First-principles data

Q: What does r²SCAN+rVV10 give for the reaction In-O-H* + ZrCl4 → In-O-ZrCl3* + HCl (next cycle's ligand exchange; following O-H* + InMe3 → O-InMe2* + CH4 and then O-InMe2* + H2O → O-InMe(OH)* + CH4 and then O-InMe(OH)* + H2O → O-In(OH)2* + CH4; the grafted In is bonded to one O and one OH of the surface) on α-cristobalite SiO₂(101) surface with 4.9 single silanol groups/nm² (A_cell = 1.63 nm²) (remark: this method missed its lab check on barriers; a lower path may exist; the starting surface has a lower form)?
A: The activation energy Ea measured from the adsorbed state is 1.25 eV, the relative energy of the TS (separated reactants = 0) is -0.84 eV, the reverse activation barrier Ea,r with respect to the adsorbed products is 0.02 eV and the effective activation barrier E_eff (maximum height of any state above any preceding state, desorption included) is 1.57 eV.

Q: What does LAK on r²SCAN geometries give for Si (Fd-3m) with Be on 0.781% of the Si sites (3.9×10²⁰ cm⁻³) (periodic array of neutral dopants, at the undoped r2SCAN lattice, no spin-orbit coupling) (remark: the same calculation in HSE06 missed its lab check)?
A: The conductivity effective mass of the undoped host with the same number of holes in the rigid-band model is 0.380 m₀ and the unscreened ħω_p (undoped host, rigid bands, same hole concentration) is 1.68 eV.